We ran r2SCAN on Zr8C3N5 (space group Cm) and found that its DOS within ~0.4 eV of E$_F$ is 0.257 states/eV per atom.
When the ordered Sc$_{0.5}$Al$_{0.5}$N (100) surface (space group C2/m, no. 12) (19.7 Å thick film) is calculated with PBE, the valence band maximum below the vacuum level is 4.06 eV.
We ran PBE on Y$_2$PS (space group P4/mmm, no. 123) (remark: doubtful) and found that its DOS within ~0.4 eV of E$_F$ is 0.308 states/eV per atom and its mixing energy relative to YS and YP in the Fm-3m structure is -59.77 meV/atom.
When neutral $\mathrm{Mo_{S}}$ in MoSSe (space group P-6m2, no. 187) (referenced to the elemental phases, 24 atoms per supercell, biaxial ε$_∥$ = +2% in (0001)) is calculated with PBE+D2 (remark: doubtful: it includes the strain energy of another functional's geometry), the defect formation enthalpy ΔH$_f$ is 5.11 eV.
When a sheet of ScHO2 (space group Cmc21) (1 layer) is calculated with r2SCAN+D3(BJ), the conduction-band effective mass is 0.83 m_0.
When BiInBa$_2$ (space group Amm2, no. 38) is calculated with PBE, the B$_0$ is 25 GPa.
We ran rev-vdW-DF2 on a 2D slab of ordered Hf$_{0.25}$Zr$_{0.75}$Se$_2$ (space group P-3m1, no. 164) (2 layers thick) and found that its calculated minimum direct energy gap is 0.283 eV.
When neutral $\mathrm{v_{C}}$ (next to 3 Si and 1 Ti) in TiSiC$_2$ (space group R3m, no. 160) (biaxially strained by -1% in the (0001) plane (ordered-cell indices), supercell of 64 atoms) is calculated with PBEsol, the mean radial displacement of the defect's first coordination shell (positive outward) is 0.027 Å and the maximum change in position of a host atom is 0.195 Å.